Simulation summary

At the GLLB-SC level, GeSiO4 (space group Cmmm) (+3% uniaxial strain along [100], other dimensions held) shows a harmonic average of the effective mass of holes over crystal directions of 1.538 m_e.

At the rev-vdW-DF2 level, Ge2SeTe (space group Pmn21) (+1.12% shear strain between [001] and [010]) (remark: doubtful: the gap is so narrow that the bands may be inverted) shows a harmonic average of the effective mass of holes over crystal directions of 0.180 m_e.

According to PBE, Cs2BaSnI6 (space group P4/m) has a harmonic average of the effective mass of holes over crystal directions of 0.344 m_e.

At the AM05 level, KLaZr2O6 (space group Amm2) shows a harmonic average of the effective mass of holes over crystal directions of 1.401 m_e.